PET-MAD-S 1.6 (machine-learned potential) gives a neutral Ru vacancy in La2RuSi (space group R3m) (28-atom cell, from the pure elements) a formation energy E_f of 1.53 eV.